First-principles data

According to AMSET without the carriers' screening of phonons (r2SCAN's bands fitted to HSE06's, with spin-orbit coupling), NaInS2 (No. 166) has a share of polar phonons in the pure crystal's scattering of holes at 600 K of 93 %, a ratio of the best axis's peak power factor with holes at 600 K by AMSET to the worst axis's at that doping of 7.6, a peak power factor with holes at 600 K by AMSET along the best axis of 18.0 μW/(cm K²), a conductivity with 10¹⁹ holes per cm³ at 600 K by AMSET of 5 S/cm and a mobility with 10¹⁹ holes per cm³ at 600 K by AMSET of 3 cm²/(V s).

According to AMSET without the carriers' screening of phonons (r2SCAN's bands fitted to HSE06's, with spin-orbit coupling), chalcopyrite MgSiAs2 (No. 122) has a share of polar phonons in the pure crystal's scattering of holes at 600 K of 92 %, a ratio of the best axis's peak power factor with holes at 600 K by AMSET to the worst axis's at that doping of 1.2, a peak power factor with holes at 600 K by AMSET along the best axis of 19.6 μW/(cm K²), a conductivity with 10¹⁹ holes per cm³ at 600 K by AMSET of 65 S/cm and a mobility with 10¹⁹ holes per cm³ at 600 K by AMSET of 40 cm²/(V s).

According to AMSET without the carriers' screening of phonons (r2SCAN's bands fitted to HSE06's, with spin-orbit coupling), Mg2HgSe3 (No. 9) has a share of polar phonons in the pure crystal's scattering of holes at 600 K of 95 %, a ratio of the best axis's peak power factor with holes at 600 K by AMSET to the worst axis's at that doping of 2.4, a peak power factor with holes at 600 K by AMSET along the best axis of 6.7 μW/(cm K²), a conductivity with 10¹⁹ holes per cm³ at 600 K by AMSET of 5 S/cm and a mobility with 10¹⁹ holes per cm³ at 600 K by AMSET of 3 cm²/(V s).

At the AMSET without the carriers' screening of phonons (r2SCAN's bands fitted to HSE06's, with spin-orbit coupling) level, HgCd4Te5 (No. 160) shows a share of polar phonons in the pure crystal's scattering of holes at 600 K of 92 %, a ratio of the best axis's peak power factor with holes at 600 K by AMSET to the worst axis's at that doping of 2.9, a peak power factor with holes at 600 K by AMSET along the best axis of 6.7 μW/(cm K²), a conductivity with 10¹⁹ holes per cm³ at 600 K by AMSET of 33 S/cm and a mobility with 10¹⁹ holes per cm³ at 600 K by AMSET of 21 cm²/(V s).

At the AMSET without the carriers' screening of phonons (r2SCAN's bands fitted to HSE06's, with spin-orbit coupling) level, In4Te3 (No. 58) shows a share of polar phonons in the pure crystal's scattering of holes at 600 K of 93 %, a ratio of the best axis's peak power factor with holes at 600 K by AMSET to the worst axis's at that doping of 110.7, a peak power factor with holes at 600 K by AMSET along the best axis of 9.8 μW/(cm K²), a conductivity with 10¹⁹ holes per cm³ at 600 K by AMSET of 98 S/cm and a mobility with 10¹⁹ holes per cm³ at 600 K by AMSET of 61 cm²/(V s).

According to AMSET without the carriers' screening of phonons (r2SCAN's bands fitted to HSE06's, with spin-orbit coupling), BiS2 (No. 12) has a share of polar phonons in the pure crystal's scattering of holes at 600 K of 97 %, a ratio of the best axis's peak power factor with holes at 600 K by AMSET to the worst axis's at that doping of 5.6, a peak power factor with holes at 600 K by AMSET along the best axis of 27.2 μW/(cm K²), a conductivity with 10¹⁹ holes per cm³ at 600 K by AMSET of 28 S/cm and a mobility with 10¹⁹ holes per cm³ at 600 K by AMSET of 17 cm²/(V s).

At the AMSET without the carriers' screening of phonons (r2SCAN's bands fitted to HSE06's, with spin-orbit coupling) level, BaBi2O4 (No. 12) shows a share of polar phonons in the pure crystal's scattering of holes at 600 K of 99 %, a ratio of the best axis's peak power factor with holes at 600 K by AMSET to the worst axis's at that doping of 18.4, a peak power factor with holes at 600 K by AMSET along the best axis of 8.3 μW/(cm K²), a conductivity with 10¹⁹ holes per cm³ at 600 K by AMSET of 1 S/cm and a mobility with 10¹⁹ holes per cm³ at 600 K by AMSET of 1 cm²/(V s).

At the AMSET without the carriers' screening of phonons (r2SCAN's bands fitted to HSE06's, with spin-orbit coupling) level, Ag2GeSe2S (No. 36) shows a share of polar phonons in the pure crystal's scattering of holes at 600 K of 87 %, a ratio of the best axis's peak power factor with holes at 600 K by AMSET to the worst axis's at that doping of 2.5, a peak power factor with holes at 600 K by AMSET along the best axis of 9.5 μW/(cm K²), a conductivity with 10¹⁹ holes per cm³ at 600 K by AMSET of 14 S/cm and a mobility with 10¹⁹ holes per cm³ at 600 K by AMSET of 8 cm²/(V s).

At the AMSET without the carriers' screening of phonons (r2SCAN's bands fitted to HSE06's, with spin-orbit coupling) level, Cu2InGaTeS3 (P1) shows a share of polar phonons in the pure crystal's scattering of holes at 600 K of 95 %, a ratio of the best axis's peak power factor with holes at 600 K by AMSET to the worst axis's at that doping of 1.2, a peak power factor with holes at 600 K by AMSET along the best axis of 22.9 μW/(cm K²), a conductivity with 10¹⁹ holes per cm³ at 600 K by AMSET of 27 S/cm and a mobility with 10¹⁹ holes per cm³ at 600 K by AMSET of 17 cm²/(V s).

According to AMSET without the carriers' screening of phonons (r2SCAN's bands fitted to HSE06's, with spin-orbit coupling), RbGe (No. 142) has a share of polar phonons in the pure crystal's scattering of holes at 600 K of 99 %, a ratio of the best axis's peak power factor with holes at 600 K by AMSET to the worst axis's at that doping of 1.2, a peak power factor with holes at 600 K by AMSET along the best axis of 0.9 μW/(cm K²), a conductivity with 10¹⁹ holes per cm³ at 600 K by AMSET of 3 S/cm and a mobility with 10¹⁹ holes per cm³ at 600 K by AMSET of 2 cm²/(V s).

According to AMSET without the carriers' screening of phonons (r2SCAN's bands fitted to HSE06's, with spin-orbit coupling), InGaAsP (No. 160) has a share of polar phonons in the pure crystal's scattering of holes at 600 K of 89 %, a ratio of the best axis's peak power factor with holes at 600 K by AMSET to the worst axis's at that doping of 5.1, a peak power factor with holes at 600 K by AMSET along the best axis of 26.8 μW/(cm K²), a conductivity with 10¹⁹ holes per cm³ at 600 K by AMSET of 119 S/cm and a mobility with 10¹⁹ holes per cm³ at 600 K by AMSET of 74 cm²/(V s).

According to AMSET without the carriers' screening of phonons (r2SCAN's bands fitted to HSE06's, with spin-orbit coupling), tetragonal LiInO2 has a share of polar phonons in the pure crystal's scattering of holes at 600 K of 98 %, a ratio of the best axis's peak power factor with holes at 600 K by AMSET to the worst axis's at that doping of 2.8, a peak power factor with holes at 600 K by AMSET along the best axis of 8.0 μW/(cm K²), a conductivity with 10¹⁹ holes per cm³ at 600 K by AMSET of 4 S/cm and a mobility with 10¹⁹ holes per cm³ at 600 K by AMSET of 3 cm²/(V s).

At the AMSET without the carriers' screening of phonons (r2SCAN's bands fitted to HSE06's, with spin-orbit coupling) level, RbK2Ag3As2 (No. 166) shows a share of polar phonons in the pure crystal's scattering of holes at 600 K of 95 %, a ratio of the best axis's peak power factor with holes at 600 K by AMSET to the worst axis's at that doping of 2.9, a peak power factor with holes at 600 K by AMSET along the best axis of 15.0 μW/(cm K²), a conductivity with 10¹⁹ holes per cm³ at 600 K by AMSET of 11 S/cm and a mobility with 10¹⁹ holes per cm³ at 600 K by AMSET of 7 cm²/(V s).

At the AMSET without the carriers' screening of phonons (r2SCAN's bands fitted to HSE06's, with spin-orbit coupling) level, MgZn3Te4 (No. 121) shows a share of polar phonons in the pure crystal's scattering of holes at 600 K of 93 %, a ratio of the best axis's peak power factor with holes at 600 K by AMSET to the worst axis's at that doping of 1.1, a peak power factor with holes at 600 K by AMSET along the best axis of 13.2 μW/(cm K²), a conductivity with 10¹⁹ holes per cm³ at 600 K by AMSET of 36 S/cm and a mobility with 10¹⁹ holes per cm³ at 600 K by AMSET of 22 cm²/(V s).

According to AMSET without the carriers' screening of phonons (r2SCAN's bands fitted to HSE06's, with spin-orbit coupling), Lu2TeS2 (No. 71) has a share of polar phonons in the pure crystal's scattering of holes at 600 K of 98 %, a ratio of the best axis's peak power factor with holes at 600 K by AMSET to the worst axis's at that doping of 23.2, a peak power factor with holes at 600 K by AMSET along the best axis of 11.0 μW/(cm K²), a conductivity with 10¹⁹ holes per cm³ at 600 K by AMSET of 26 S/cm and a mobility with 10¹⁹ holes per cm³ at 600 K by AMSET of 16 cm²/(V s).

According to AMSET without the carriers' screening of phonons (r2SCAN's bands fitted to HSE06's, with spin-orbit coupling), BeGeP2 (I-42d) has a share of polar phonons in the pure crystal's scattering of holes at 600 K of 84 %, a ratio of the best axis's peak power factor with holes at 600 K by AMSET to the worst axis's at that doping of 1.0, a peak power factor with holes at 600 K by AMSET along the best axis of 63.4 μW/(cm K²), a conductivity with 10¹⁹ holes per cm³ at 600 K by AMSET of 125 S/cm and a mobility with 10¹⁹ holes per cm³ at 600 K by AMSET of 78 cm²/(V s).

According to AMSET without the carriers' screening of phonons (r2SCAN's bands fitted to HSE06's, with spin-orbit coupling), Cu2Ga2Se3S (No. 5) has a share of polar phonons in the pure crystal's scattering of holes at 600 K of 96 %, a ratio of the best axis's peak power factor with holes at 600 K by AMSET to the worst axis's at that doping of 1.1, a peak power factor with holes at 600 K by AMSET along the best axis of 23.9 μW/(cm K²), a conductivity with 10¹⁹ holes per cm³ at 600 K by AMSET of 35 S/cm and a mobility with 10¹⁹ holes per cm³ at 600 K by AMSET of 22 cm²/(V s).

At the AMSET without the carriers' screening of phonons (r2SCAN's bands fitted to HSE06's, with spin-orbit coupling) level, Cu2InBSe4 (No. 82) shows a share of polar phonons in the pure crystal's scattering of holes at 600 K of 95 %, a ratio of the best axis's peak power factor with holes at 600 K by AMSET to the worst axis's at that doping of 1.4, a peak power factor with holes at 600 K by AMSET along the best axis of 25.5 μW/(cm K²), a conductivity with 10¹⁹ holes per cm³ at 600 K by AMSET of 27 S/cm and a mobility with 10¹⁹ holes per cm³ at 600 K by AMSET of 17 cm²/(V s).

At the AMSET without the carriers' screening of phonons (r2SCAN's bands fitted to HSE06's, with spin-orbit coupling) level, wurtzite LaN shows a share of polar phonons in the pure crystal's scattering of holes at 600 K of 84 %, a ratio of the best axis's peak power factor with holes at 600 K by AMSET to the worst axis's at that doping of 1.1, a peak power factor with holes at 600 K by AMSET along the best axis of 8.3 μW/(cm K²), a conductivity with 10¹⁹ holes per cm³ at 600 K by AMSET of 7 S/cm and a mobility with 10¹⁹ holes per cm³ at 600 K by AMSET of 5 cm²/(V s).

According to AMSET without the carriers' screening of phonons (r2SCAN's bands fitted to HSE06's, with spin-orbit coupling), KCuSe (P63/mmc) has a share of polar phonons in the pure crystal's scattering of holes at 600 K of 94 %, a ratio of the best axis's peak power factor with holes at 600 K by AMSET to the worst axis's at that doping of 1000, a peak power factor with holes at 600 K by AMSET along the best axis of 25.1 μW/(cm K²), a conductivity with 10¹⁹ holes per cm³ at 600 K by AMSET of 21 S/cm and a mobility with 10¹⁹ holes per cm³ at 600 K by AMSET of 13 cm²/(V s).

According to AMSET without the carriers' screening of phonons (r2SCAN's bands fitted to HSE06's, with spin-orbit coupling), CdI2-type MgBr2 has a share of polar phonons in the pure crystal's scattering of holes at 600 K of 94 %, a ratio of the best axis's peak power factor with holes at 600 K by AMSET to the worst axis's at that doping of 1.4, a peak power factor with holes at 600 K by AMSET along the best axis of 3.1 μW/(cm K²), a conductivity with 10¹⁹ holes per cm³ at 600 K by AMSET of 3 S/cm and a mobility with 10¹⁹ holes per cm³ at 600 K by AMSET of 2 cm²/(V s).

According to AMSET without the carriers' screening of phonons (r2SCAN's bands fitted to HSE06's, with spin-orbit coupling), Al2SiTe (No. 122) has a share of polar phonons in the pure crystal's scattering of holes at 600 K of 87 %, a ratio of the best axis's peak power factor with holes at 600 K by AMSET to the worst axis's at that doping of 1.2, a peak power factor with holes at 600 K by AMSET along the best axis of 33.9 μW/(cm K²), a conductivity with 10¹⁹ holes per cm³ at 600 K by AMSET of 64 S/cm and a mobility with 10¹⁹ holes per cm³ at 600 K by AMSET of 40 cm²/(V s).

According to AMSET without the carriers' screening of phonons (r2SCAN's bands fitted to HSE06's, with spin-orbit coupling), AgInTeSe (No. 9) has a share of polar phonons in the pure crystal's scattering of holes at 600 K of 91 %, a ratio of the best axis's peak power factor with holes at 600 K by AMSET to the worst axis's at that doping of 1.4, a peak power factor with holes at 600 K by AMSET along the best axis of 15.7 μW/(cm K²), a conductivity with 10¹⁹ holes per cm³ at 600 K by AMSET of 36 S/cm and a mobility with 10¹⁹ holes per cm³ at 600 K by AMSET of 23 cm²/(V s).

According to AMSET without the carriers' screening of phonons (r2SCAN's bands fitted to HSE06's, with spin-orbit coupling), Sc2GeTe4 (No. 12) has a share of polar phonons in the pure crystal's scattering of holes at 600 K of 97 %, a ratio of the best axis's peak power factor with holes at 600 K by AMSET to the worst axis's at that doping of 5.9, a peak power factor with holes at 600 K by AMSET along the best axis of 23.4 μW/(cm K²), a conductivity with 10¹⁹ holes per cm³ at 600 K by AMSET of 27 S/cm and a mobility with 10¹⁹ holes per cm³ at 600 K by AMSET of 17 cm²/(V s).

At the AMSET without the carriers' screening of phonons (r2SCAN's bands fitted to HSE06's, with spin-orbit coupling) level, CuBe2GaS4 (No. 121) shows a share of polar phonons in the pure crystal's scattering of holes at 600 K of 97 %, a ratio of the best axis's peak power factor with holes at 600 K by AMSET to the worst axis's at that doping of 1.6, a peak power factor with holes at 600 K by AMSET along the best axis of 15.5 μW/(cm K²), a conductivity with 10¹⁹ holes per cm³ at 600 K by AMSET of 17 S/cm and a mobility with 10¹⁹ holes per cm³ at 600 K by AMSET of 11 cm²/(V s).

According to AMSET without the carriers' screening of phonons (r2SCAN's bands fitted to HSE06's, with spin-orbit coupling), Zn2VN3 (No. 36) has a share of polar phonons in the pure crystal's scattering of holes at 600 K of 98 %, a ratio of the best axis's peak power factor with holes at 600 K by AMSET to the worst axis's at that doping of 2.4, a peak power factor with holes at 600 K by AMSET along the best axis of 14.8 μW/(cm K²), a conductivity with 10¹⁹ holes per cm³ at 600 K by AMSET of 15 S/cm and a mobility with 10¹⁹ holes per cm³ at 600 K by AMSET of 9 cm²/(V s).

According to AMSET without the carriers' screening of phonons (r2SCAN's bands fitted to HSE06's, with spin-orbit coupling), Ga2TeSe2 (I41md) has a share of polar phonons in the pure crystal's scattering of holes at 600 K of 97 %, a ratio of the best axis's peak power factor with holes at 600 K by AMSET to the worst axis's at that doping of 1.6, a peak power factor with holes at 600 K by AMSET along the best axis of 4.4 μW/(cm K²), a conductivity with 10¹⁹ holes per cm³ at 600 K by AMSET of 14 S/cm and a mobility with 10¹⁹ holes per cm³ at 600 K by AMSET of 9 cm²/(V s).

According to AMSET without the carriers' screening of phonons (r2SCAN's bands fitted to HSE06's, with spin-orbit coupling), Cd4TeS3 (Pmn21) has a share of polar phonons in the pure crystal's scattering of holes at 600 K of 94 %, a ratio of the best axis's peak power factor with holes at 600 K by AMSET to the worst axis's at that doping of 1.6, a peak power factor with holes at 600 K by AMSET along the best axis of 5.9 μW/(cm K²), a conductivity with 10¹⁹ holes per cm³ at 600 K by AMSET of 8 S/cm and a mobility with 10¹⁹ holes per cm³ at 600 K by AMSET of 5 cm²/(V s).

At the AMSET without the carriers' screening of phonons (r2SCAN's bands fitted to HSE06's, with spin-orbit coupling) level, ullmannite-type BiIrS shows a share of polar phonons in the pure crystal's scattering of holes at 600 K of 93 %, a ratio of the best axis's peak power factor with holes at 600 K by AMSET to the worst axis's at that doping of 1.0, a peak power factor with holes at 600 K by AMSET along the best axis of 53.6 μW/(cm K²), a conductivity with 10¹⁹ holes per cm³ at 600 K by AMSET of 118 S/cm and a mobility with 10¹⁹ holes per cm³ at 600 K by AMSET of 74 cm²/(V s).

According to AMSET without the carriers' screening of phonons (r2SCAN's bands fitted to HSE06's, with spin-orbit coupling), CsNaTe (P4/nmm) has a share of polar phonons in the pure crystal's scattering of holes at 600 K of 98 %, a ratio of the best axis's peak power factor with holes at 600 K by AMSET to the worst axis's at that doping of 7.2, a peak power factor with holes at 600 K by AMSET along the best axis of 1.3 μW/(cm K²), a conductivity with 10¹⁹ holes per cm³ at 600 K by AMSET of 3 S/cm and a mobility with 10¹⁹ holes per cm³ at 600 K by AMSET of 2 cm²/(V s).

At the AMSET without the carriers' screening of phonons (r2SCAN's bands fitted to HSE06's, with spin-orbit coupling) level, AgScSe2 (P212121) shows a share of polar phonons in the pure crystal's scattering of holes at 600 K of 98 %, a ratio of the best axis's peak power factor with holes at 600 K by AMSET to the worst axis's at that doping of 2.6, a peak power factor with holes at 600 K by AMSET along the best axis of 5.7 μW/(cm K²), a conductivity with 10¹⁹ holes per cm³ at 600 K by AMSET of 21 S/cm and a mobility with 10¹⁹ holes per cm³ at 600 K by AMSET of 13 cm²/(V s).